DFT results

Q: What does B3LYP-D4/C-PCM give for the transition state in the aqueous oxidation of the Si-B bond of SiH2(OH)-BH3⁻ (a cluster model of boron-doped silicon) by H2O2 with HF (3 further explicit waters, etchant at 1 mol/L, its parts already together, one-step oxidation; at this point: Si-O forms, B-O forms, Si-B breaks, O-O breaks and H transfer)?
A: The Si–B_LG distance (LG: leaving group) is 2.087 Å, the magnitude of the imaginary wavenumber is 594 cm^-1, the d(Si–O) of the forming bond is 2.107 Å and the angle θ between the incipient bond and the bond to the leaving group (LG) is 74 degrees.